Simulation summary

tetragonal LiPN2 (I-42d, #122) / HSE06 / calculated least direct gap: 6.05 eV / density: 2.96 g/cm³ / energy above competing phases: -210 meV/atom
cubic YRhTe (F-43m, #216) / r2SCAN / volume: 22.9 Å³ per atom